Computed values

compound & space group & functional & result \\
\hline
Cd4ZnO5 & I4 & r2SCAN & C16 4.2 GPa \\
Ag2MgGeS4 & Pmn2_1, No. 31 & r2SCAN & C44 13.8 GPa; C55 15.0 GPa; C66 13.3 GPa \\